## MgZn3O4 (space group Cm)
HSE06 results
remark: doubtful: it includes the strain energy of another functional's geometry
energy relative to the ordered Cc structure: -0.536 meV per atom

## YGaAlN3 (space group P21)
PBEsol results
energy relative to the ordered Cc structure: -0.388 meV per atom